First-principles data

## EuFe2PAs in I4mm, -2.4% uniaxial strain along [100]
DFT-PBE results
remark: doubtful
density of states within about 0.2 eV of the Fermi level: 0.896 states/eV per atom
spin polarisation near the Fermi level: 38.40 %

## Cu (copper) in Fd3̄m
PBE+rVV10L results
density of states within about 0.2 eV of the Fermi level: 0.328 states/eV per atom

## Al₅CoNi₂Ru in Pmm2
DFT-PBE results
density of states within about 0.2 eV of the Fermi level: 0.679 states/eV per atom
spin polarisation near the Fermi level: -16.86 %
largest spin moment on one atom: 1.231 μB

## Ta2WMo2 in Fmmm, +1.6% uniaxial strain along [001], other dimensions held
DFT-PBEsol results
density of states within about 0.2 eV of the Fermi level: 0.562 states/eV per atom
energy relative to the unstrained cell: 4.808 meV/atom
uniaxial stress, positive in tension: 6.000 GPa

## Fe2CoNi5 in Pmmm, -2.4% biaxial strain in the (100) plane, other dimensions held
WC results
density of states within about 0.2 eV of the Fermi level: 0.614 states/eV per atom
spin polarisation near the Fermi level: -53.81 %
largest spin moment on one atom: 2.687 μB

## Ni in Im-3m
RPBE results
density of states within about 0.2 eV of the Fermi level: 1.717 states/eV per atom
mean Fermi velocity: 2.579 10⁵ m/s
spin polarisation near the Fermi level: -72.41 %
largest spin moment on one atom: 0.624 μB
lab value: Ni (fcc, Fm-3m): ordered moment 0.6 μB (for Ni, 0 K, neutron diffraction)

## AuLa in Cmcm, +0.5% (001) biaxial strain
MS2 results
density of states within about 0.2 eV of the Fermi level: 0.728 states/eV per atom
mean Fermi velocity: 4.430 10⁵ m/s

## Ge₃Pb in P4̄m2
WC results
density of states within about 0.2 eV of the Fermi level: 0.120 states/eV per atom